First-principles data

## Al1 Ga1 Sb2 [P3m1]
DFT (PBEsol) results
remark: without LO-TO splitting
highest optical phonon frequency at Γ: 325 1/cm